Simulation summary

Formula; Space group; System; Theory; Remark; Lowest resonant phonon-scattering frequency (sharp or broad, from the scattering phase shifts) [THz]
zincblende SiC; -; substitutional Sr impurity at the C site (Sr_C), in the q = +4 charge state; r2SCAN + T-matrix; "not checked against measurements; the defect's scattering is probably a little low; a charged defect's resonance can depend on the cell's size; rough, as an atom is too loosely held to be harmonic"; 1.4
GaInZnO4; R3m; substitutional Ce impurity at the Zn site (Ce_Zn), ordered model, q = +2; HSE06 (partly with r2SCAN force constants) + T-matrix; "not checked against measurements; the defect's scattering is probably a little low; a charged defect's resonance can depend on the cell's size; the real, disordered material conducts heat much less well"; 2.0